Calculated properties

cubic Au2In in No. 227 by DFT (r2SCAN) -> density ρ 13.85 g/cm3, mean nearest-neighbour (NN) spacing 2.944 Å, unit-cell parameter a 7.873 Å, average nearest-neighbor distance at the 6-coordinate Au site 2.783 Å
tetragonal Ca2ZnGa3Al4 in No. 115 by HISS -> calculated band gap 0.00 eV
tetragonal TaPd2Ga in No. 123 by DFT (r2SCAN) -> intrinsic resistivity at 300 K 17.6 μΩ-cm
tetragonal ScCoFeGe2 in No. 119 by hybrid DFT (HSE06) (remark: without LO-TO splitting) -> highest Γ-point phonon frequency 362 cm⁻¹
SnGePb in P3m1 by PET-OMat-S (machine-learned potential) -> cell volume per atom 34.4 Å³/atom
rhombohedral GeSiC2 in No. 160, pressurized to 20 GPa by hybrid DFT (HSE06) -> calculated lowest direct band-gap energy E_dir 2.891 eV
monoclinic HfSn2PtS8 in No. 12, +1.5% biaxial strain parallel to (100) by PET-OMAD-S (machine-learned potential) -> cell volume per atom 22.4 Å³/atom
rhombohedral YLiSTe in No. 166 by DFT (r2SCAN) (remark: without LO-TO splitting) -> highest Γ-point phonon frequency 320 cm⁻¹
3R-tantalum(IV) sulfide in No. 160, under uniaxial strain of -3% in the [0001] direction by rVV10 -> softest optical mode frequency at q = 0 (negative if unstable) 218.4 cm⁻¹
tetragonal CsCaTlF4 in No. 107 by hybrid DFT (HSE06) -> calculated band gap 5.78 eV
monoclinic WAuSe4 in No. 10 by hybrid DFT (HSE06) -> ΔEf -0.09 eV/atom
tetragonal Cu2Bi2O2SSe in No. 99, under uniaxial strain of -1.2% in the [001] direction by rVV10 -> softest optical mode frequency at q = 0 (negative if unstable) 42.31 cm⁻¹